DFT results

Formula  Symmetry  Functional  Result
monoclinic ScV(PO4)2  C2/m, no. 12  r²SCAN+U  volume 11.2 Å³ per atom
monoclinic V4Fe  C2/m, no. 12  r²SCAN  mean Bader basin volume (V) 12.1 Å³; mean Bader basin volume (Fe) 15.0 Å³